- pyrochlore La2Ti2O7 (Fd-3m): TPSS calculated energy gap 3.16 eV; vs lab value: La2Ti2O7 (monoclinic perovskite, P21): band gap = 3.8 eV
- GaVTe4 (P2/m), -1.5% uniaxial deformation along [001], cell otherwise fixed: PBE+D3(BJ) magnetic moment 0.00 Bohr magnetons per atom
- Ga5P2As2Sb (I-4m2): GGA-PBEsol lattice parameter a 4.008 Å, c-axis lattice parameter 28.23 Å, theoretical density 4.996 g/cm³, mean nearest-neighbour (NN) spacing 2.434 Å, d_min(As–first shell) 2.449 Å, longest As–X distance (X = first-shell neighbor) 2.452 Å
- niobium nitride (P63mc): r2SCAN+rVV10 mean density of states in a window of roughly ±0.2 eV centred on EF 0.260 states/eV per atom, average band velocity magnitude at EF 3.472 10⁵ m/s
- InGa2AlS6 (R3): RPBE (remark: doubtful: it includes the strain energy of another functional's geometry) enthalpy of formation -0.54 eV atom⁻¹
- ordered Co2Ge0.25Si0.75 (Pm): RPBE (remark: doubtful: it includes the strain energy of another functional's geometry) enthalpy of formation -0.30 eV atom⁻¹
- Sn2GeSiO8 (Imm2): GGA-PBE volume 10.8 Å^3/atom
- ordered Sc0.5Al0.5N (P4/mmm): HSE03 calculated energy gap 1.60 eV
- ordered CdSe0.875Te0.125 (C2/m): GGA-PBEsol enthalpy of formation -0.44 eV atom⁻¹
- Ru2NiCu3 (P-3m1): GGA-PBE enthalpy of formation 0.16 eV atom⁻¹
- LaAgO2 (P63/mmc), 5 GPa: GGA-PBE lattice parameter a 3.764 Å, c-axis lattice parameter 12.22 Å, theoretical density 6.174 g/cm³, mean nearest-neighbour (NN) spacing 2.119 Å, d_min(La–first shell) 2.406 Å, longest La–X distance (X = first-shell neighbor) 2.406 Å
- Ba2Pd4PSb3 (P4mm): PET-OMat-S (machine-learned potential) incompressibility 49 GPa
- Sr2TiRuS6 (I4/m): PW91 enthalpy of formation -1.36 eV atom⁻¹
- Li2NF (P-6m2), at 10 GPa: GGA-PBEsol volume 7.8 Å^3/atom
- Hf3ZrO8 (Pmm2), +1% uniaxial strain along [010]: SevenNet-l3i5 (machine-learned potential) volume 11.4 Å^3/atom
- Ga6N5P (Cm): GGA-PBE volume 13.1 Å^3/atom
- HfTi2N3 (C2/m): GGA-PBE mean density of states in a window of roughly ±0.4 eV centred on EF 0.398 states/eV per atom
- Li2TaNbS6 (R3), +2% biaxial strain in the (0001) plane, other dimensions held: PET-OMat-S (machine-learned potential) total energy per atom referenced to zero strain 5.396 meV/atom, average in-plane stress (tensile positive) 2.137 GPa
- ordered Hf0.25Ti0.75O2 (Cmmm): GGA-PBE volume 11.2 Å^3/atom
- Mo2S3Te (Imm2), +2.25% biaxial strain in the (010) plane: MACE-MPA-0+D3(BJ) (machine-learned potential) volume 20.1 Å^3/atom
- Hf3Zr2C4N (Cm), (100) plane strained biaxially by -1%: PET-OMat-S (machine-learned potential) total energy per atom referenced to zero strain 3.931 meV/atom, average in-plane stress (tensile positive) -5.155 GPa
- TlInN2 (P3m1), +1% biaxial strain in the (10-10) plane: GGA-PBEsol c-axis lattice parameter 11.78 Å, theoretical density 8.749 g/cm³, mean nearest-neighbour (NN) spacing 2.190 Å, d_min(N–first shell) 2.165 Å, longest N–X distance (X = first-shell neighbor) 2.266 Å, perpendicular strain ε⊥ along the (10-10) normal -0.950 %
- TiVSi4 (Amm2): PET-OMat-S (machine-learned potential) volume 13.7 Å^3/atom
- BaSrZr2O6 (Fm-3m): GGA-PBEsol theoretical density 5.812 g/cm³, mean nearest-neighbour (NN) spacing 2.251 Å, lattice parameter a 8.317 Å, average nearest-neighbor distance at the 6-coordinate Zr site 2.079 Å
- K2OsCl5Br (I4mm), (001) plane strained biaxially by -3%: GGA-PBE magnetic moment 0.22 Bohr magnetons per atom
- ordered Mg0.5Zn0.5Se (P63mc), 8 GPa: DFT-LDA volume 21.1 Å^3/atom
- orthorhombic SrCuO2: GGA-PBE mean density of states in a window of roughly ±0.2 eV centred on EF 0.170 states/eV per atom
- Mn2P2S3Se3 (R3), (0001) plane strained biaxially by +1%: rev-vdW-DF2 calculated direct band gap 1.004 eV
- Ga5BP6 (P3m1): PET-OMat-S (machine-learned potential) volume 19.3 Å^3/atom
- Al4Se3S (P3m1): PET-OMAD-S+D3(BJ) (machine-learned potential) C44 3.50 GPa, ν (Hill average) 0.348
- MoSb2 (Pnnm): GGA-PBE volume 23.9 Å^3/atom
- cubic perovskite strontium stannate: GGA-PBEsol enthalpy of formation -2.12 eV atom⁻¹